formula	symmetry	theory	remark	result
Ba3 F2 N2 Sr1	Cm	r2SCAN	-	magnetic moment per atom 0.0 Bohr magnetons per atom
Ba1 Be1 S2	I-42d	HSE06	-	calculated smallest direct band-gap energy E<sub>g</sub>,dir 3.08 eV
Al3 B10 Mo2	P6/mmm	PBEsol	-	mass per unit volume 4.96 g/cm3; N(E<sub>F</sub>) 0.35 per eV per atom
Hg3SiF6	C2/m	r2SCAN	-	calculated Kane energy parameter of the lowest vertical band-to-band transition 3.94 eV
B5 Ga1 Nb3	P-62m	r2SCAN	-	energy width of the hyperbolic regime 0.00 eV; C* value in CIELAB colour space 11; L* 83; colour coordinate a* 2; color coordinate b* 11; smallest eigenvalue of the plasma frequency tensor 5.28 eV
B1 Be1 K1 O3	P2<sub>1</sub>	r2SCAN+rVV10	-	mean atomic volume 11 Å³ per atom
Al2 Pt2 Sr1	P4/nmm	r2SCAN+rVV10, for the best-conducting or the mean polarisation	above a zero of ε1 at 4.90 eV that is too damped to count	energy ħω_pl of the lowest plasma resonance (highest-conductivity or mean polarisation) 12.17 eV
N1 Sr2	R-3m	PBEsol	-	electron-phonon resistivity at room temperature along the direction of highest conductivity 6.48 μΩ-cm; resistivity anisotropy ρ<sub>max</sub>/ρ<sub>min</sub> 10.65; electron-phonon resistivity at 77 K in the Ziman approximation 1.25 μΩ-cm; relative temperature coefficient of the electron-phonon resistivity, d(ln ρ)/dT, at room temperature 0.38 % per K; electron momentum relaxation time at room temperature (Drude model) 81.6 fs; plasma frequency (PBEsol) 2.54 eV